With PET-OMAD-S (machine-learned potential), we obtain for tetragonal CsRbTe [P42/mmc, tetragonal] an atomic volume of 53 Å³/atom.